GGA-PBEsol predicts that NiCo3Fe4(321) in #229 has a surface energy of 2.7 J/m2.

r2SCAN meta-GGA predicts that Al2Au2Zr in #129 has a net moment of 0.0 μB/atom.

r2SCAN meta-GGA gives Y2Be2[B2O6(OH)](OH)3 in P21 a shear modulus of 90 GPa and a Young's modulus of 226 GPa.

r2SCAN+rVV10 gives Ru3P4 in #11 a density of 7.07 g/cm³, an energy above competing phases of 139 meV/atom, a cohesive energy of 5.42 eV/atom and a states at Fermi level of 0.31 per eV per atom.

r2SCAN+U gives W4V3Mn8MgO24 in #146 a bulk modulus of 181 GPa.

r2SCAN+rVV10 predicts that SnYb2Pb3Te6 in #156 has a density of 7.80 g/cm³ and a cohesive energy of 3.57 eV/atom.

r2SCAN meta-GGA predicts that Ga2Ni7Mn3Sc6 in #12 has an energy of formation of -0.5 eV/atom.

HSE06 hybrid DFT gives beta-silver aluminum oxide a calculated band gap of 2.4 eV. As measured, it has a band gap of 2.95 eV (orthorhombic β).